Simulation summary

Formula & Space group & System & Theory & Remark & Result \\
\hline
hexagonal tantalum disilicide & P6_222 & copper on the silicon site & RPBE & not checked against measurements & formation energy relative to the most stable Cu site in the extreme Ta-rich limit, where a native defect has zero formation energy 0.00 eV; formation energy relative to the most stable Cu site in the extreme Si-rich limit, where a native defect has zero formation energy 1.48 eV; formation energy above that of the most favorable Cu site, for chemical potentials at the middle of their allowed range 0.00 eV \\
cubic rhodium aluminide & Pm-3m & copper on the rhodium site & PBEsol & not checked against measurements & formation energy relative to the most stable Cu site in the extreme Rh-rich limit, where a native defect has zero formation energy 2.76 eV; formation energy relative to the most stable Cu site in the extreme Al-rich limit, where a native defect has zero formation energy 0.00 eV; formation energy above that of the most favorable Cu site, for chemical potentials at the middle of their allowed range 0.92 eV \\
RuSi & Pm-3m & Cu on Ru's site & PBEsol & not checked against measurements & formation energy relative to the most stable Cu site in the extreme Ru-rich limit, where a native defect has zero formation energy 1.89 eV; formation energy relative to the most stable Cu site in the extreme Si-rich limit, where a native defect has zero formation energy 0.00 eV; formation energy above that of the most favorable Cu site, for chemical potentials at the middle of their allowed range 0.34 eV \\
cubic cobalt monosilicide & P2_13 & copper on the cobalt site & r2SCAN & not checked against measurements & formation energy relative to the most stable Cu site in the extreme Co-rich limit, where a native defect has zero formation energy 1.32 eV; formation energy relative to the most stable Cu site in the extreme Si-rich limit, where a native defect has zero formation energy 0.00 eV; formation energy above that of the most favorable Cu site, for chemical potentials at the middle of their allowed range 0.00 eV \\
PtSi & Pnma & Cu on Si's site & PBEsol & not checked against measurements; the crystal distorts easily, so it may depend on the cell & formation energy relative to the most stable Cu site in the extreme Pt-rich limit, where a native defect has zero formation energy 0.00 eV; formation energy relative to the most stable Cu site in the extreme Si-rich limit, where a native defect has zero formation energy 0.64 eV; formation energy above that of the most favorable Cu site, for chemical potentials at the middle of their allowed range 0.00 eV \\
MoSi2 & I4/mmm & Cu on Si's site & r2SCAN & not checked against measurements & formation energy relative to the most stable Cu site in the extreme Mo-rich limit, where a native defect has zero formation energy 0.00 eV; formation energy relative to the most stable Cu site in the extreme Si-rich limit, where a native defect has zero formation energy 3.24 eV; formation energy above that of the most favorable Cu site, for chemical potentials at the middle of their allowed range 0.00 eV \\
RhSi & Pnma & Cu on Si's site & r2SCAN & not checked against measurements & formation energy relative to the most stable Cu site in the extreme Rh-rich limit, where a native defect has zero formation energy 0.00 eV; formation energy relative to the most stable Cu site in the extreme Si-rich limit, where a native defect has zero formation energy 3.68 eV; formation energy above that of the most favorable Cu site, for chemical potentials at the middle of their allowed range 0.58 eV \\
cubic trimolybdenum silicide & Pm-3n & copper on the silicon site & RPBE & not checked against measurements & formation energy relative to the most stable Cu site in the extreme Mo-rich limit, where a native defect has zero formation energy 0.00 eV; formation energy relative to the most stable Cu site in the extreme Si-rich limit, where a native defect has zero formation energy 0.84 eV; formation energy above that of the most favorable Cu site, for chemical potentials at the middle of their allowed range 0.00 eV \\
Ru2Al3 & I4/mmm & Cu on Al's site, the 2a Al site & PBEsol & not checked against measurements & formation energy relative to the most stable Cu site in the extreme Ru-rich limit, where a native defect has zero formation energy 0.47 eV; formation energy relative to the most stable Cu site in the extreme Al-rich limit, where a native defect has zero formation energy 2.43 eV; formation energy above that of the most favorable Cu site, for chemical potentials at the middle of their allowed range 0.61 eV \\
cubic nickel monoaluminide & Pm-3m & copper on the nickel site & RPBE & not checked against measurements & formation energy relative to the most stable Cu site in the extreme Ni-rich limit, where a native defect has zero formation energy 0.73 eV; formation energy relative to the most stable Cu site in the extreme Al-rich limit, where a native defect has zero formation energy 0.00 eV; formation energy above that of the most favorable Cu site, for chemical potentials at the middle of their allowed range 0.00 eV \\
orthorhombic zirconium disilicide & Cmcm & off-center Cu on Zr's site & r2SCAN & not checked against measurements & formation energy relative to the most stable Cu site in the extreme Zr-rich limit, where a native defect has zero formation energy 4.00 eV; formation energy relative to the most stable Cu site in the extreme Si-rich limit, where a native defect has zero formation energy 0.00 eV; formation energy above that of the most favorable Cu site, for chemical potentials at the middle of their allowed range 1.65 eV \\
orthorhombic dinickel silicide & Pnma & copper on the nickel site, 4c nickel site, first neighbor a silicon atom 2.32 Å away & r2SCAN & not checked against measurements & formation energy relative to the most stable Cu site in the extreme Ni-rich limit, where a native defect has zero formation energy 1.01 eV; formation energy relative to the most stable Cu site in the extreme Si-rich limit, where a native defect has zero formation energy 0.00 eV; formation energy above that of the most favorable Cu site, for chemical potentials at the middle of their allowed range 0.00 eV \\
CoSi2 & Fm-3m & Cu on Si's site & r2SCAN & not checked against measurements & formation energy relative to the most stable Cu site in the extreme Co-rich limit, where a native defect has zero formation energy 0.89 eV; formation energy relative to the most stable Cu site in the extreme Si-rich limit, where a native defect has zero formation energy 2.30 eV; formation energy above that of the most favorable Cu site, for chemical potentials at the middle of their allowed range 1.60 eV \\